crystal & space group & case & functional & remark & net spin moment of the cell [μB] & largest spin moment on one atom [μB] \\
\hline
Hf3N2O3 & Cmcm & C substituting for N, 25% C & DFT-PBE & doubtful & 1 & 0.222 \\